{"formula": "Be3ZnS2Se2", "sg": "R3m, rhombohedral", "case": "(0001) in-plane biaxial strain of -3%", "xc": "DFT (PBEsol)", "static dielectric constant": 8}
{"formula": "MgGa2Se3Te", "sg": "P1", "xc": "DFT (r2SCAN)", "static dielectric constant": 9}
{"formula": "K2CdSnS4", "sg": "I-42m, tetragonal", "xc": "DFT (r2SCAN)", "static dielectric constant": 8}
{"formula": "Cs2GeCl5I", "sg": "I4mm, tetragonal", "case": "(110) in-plane biaxial strain of +0.75%", "xc": "DFT (PBEsol)", "remark": "doubtful", "static dielectric constant": 8}
{"formula": "K2Ba2BiSb", "sg": "P-4m2, tetragonal", "case": "(100) in-plane biaxial strain of -1.5%", "xc": "DFT (r2SCAN)", "static dielectric constant": 9}
{"formula": "NaRa2O6Cl", "sg": "Fm-3m, cubic", "xc": "DFT (r2SCAN)", "static dielectric constant": 13}
{"formula": "CsKRb2Na4Te4", "sg": "I4mm, tetragonal", "xc": "DFT (PBEsol)", "static dielectric constant": 9}
{"formula": "ordered Si0.5Ge0.5", "sg": "P2_1, monoclinic", "case": "-2% [100] uniaxial strain", "xc": "DFT (PBEsol)", "static dielectric constant": 29}
{"formula": "Zn6GeO8", "sg": "Fm-3m, cubic", "xc": "DFT (r2SCAN)", "static dielectric constant": 17}
{"formula": "SrZnO2", "sg": "R-3m", "xc": "r²SCAN+D4", "static dielectric constant": 6}
{"formula": "LaLuCu2O2Se2", "sg": "P4mm, tetragonal", "case": "(100) in-plane biaxial strain of -1%", "xc": "DFT (PBEsol)", "remark": "doubtful", "static dielectric constant": 20}
{"formula": "ordered Ga1.5Al0.5O3", "sg": "R-3, rhombohedral", "xc": "DFT (r2SCAN)", "static dielectric constant": 14}
{"formula": "Sr2AuO2Br", "sg": "R-3m, rhombohedral", "xc": "DFT (PBEsol)", "static dielectric constant": 9}
{"formula": "RbTlSiSe3", "sg": "P1, triclinic", "xc": "DFT (PBEsol)", "static dielectric constant": 12}
{"formula": "AgCs2GaF6", "sg": "P-3m1, trigonal", "case": "fixed AgTl2GaF6 cell", "xc": "DFT (r2SCAN)", "static dielectric constant": 7}
{"formula": "cesium tin fluoride", "sg": "R3c, rhombohedral", "xc": "DFT (PBEsol)", "static dielectric constant": 8}
{"formula": "CdAg2TiS4", "sg": "I-4, tetragonal", "xc": "DFT (PBEsol)", "static dielectric constant": 13}
{"formula": "Cs2LiInF6", "sg": "P-3m1, trigonal", "xc": "DFT (r2SCAN)", "static dielectric constant": 8}
{"formula": "BaHBrCl", "sg": "Pm, monoclinic", "case": "(001) in-plane biaxial strain of +1%", "xc": "DFT (PBEsol)", "static dielectric constant": 9}
{"formula": "B4PAsSb2", "sg": "Amm2, orthorhombic", "xc": "DFT (PBEsol)", "remark": "doubtful", "static dielectric constant": 11}
{"formula": "ZnIn2Se4", "sg": "P-42m", "xc": "r²SCAN+D4", "static dielectric constant": 10}
{"formula": "BeMg3S4", "sg": "I-42m, tetragonal", "xc": "DFT (r2SCAN)", "static dielectric constant": 7}
{"formula": "RbO2Cl", "sg": "Cmcm", "case": "+0.5% biaxial strain in the (001) plane", "xc": "DFT (PBEsol)", "static dielectric constant": 7}
{"formula": "zirconium disulfide", "sg": "Pbca, orthorhombic", "xc": "DFT (r2SCAN)", "static dielectric constant": 24, "measured": "ZrS2 (P-3m1): static permittivity 34.5 (in the basal plane, infrared reflectivity)"}
{"formula": "K2TlTaSe4", "sg": "I-42m, tetragonal", "case": "(001) in-plane biaxial strain of -1.2%", "xc": "DFT (PBEsol)", "static dielectric constant": 13}
{"formula": "wurtzite-stannite MgCu2SiSe4", "xc": "DFT (r2SCAN)", "static dielectric constant": 9}
{"formula": "CaNb2O6", "sg": "C2/m", "case": "+1% biaxial strain in the (001) plane", "xc": "DFT (r2SCAN)", "static dielectric constant": 16, "measured": "unstrained CaNb2O6 (Pbcn): static permittivity 22.8 (298 K, component 11, at 5-500 kHz)"}
{"formula": "ordered NaBr0.5Cl0.5", "sg": "Cmmm, orthorhombic", "xc": "DFT (r2SCAN)", "static dielectric constant": 4}
{"formula": "CsRb3AuBr3", "sg": "Amm2, orthorhombic", "xc": "DFT (PBEsol)", "static dielectric constant": 6}
{"formula": "Y2TeSeF2", "sg": "C2/m, monoclinic", "xc": "DFT (r2SCAN)", "static dielectric constant": 18}
{"formula": "BeZn3Se4", "sg": "Pm", "xc": "DFT (PBEsol)", "static dielectric constant": 9}
{"formula": "CsRb2BiF6", "sg": "R3, rhombohedral", "xc": "DFT (PBEsol)", "static dielectric constant": 7}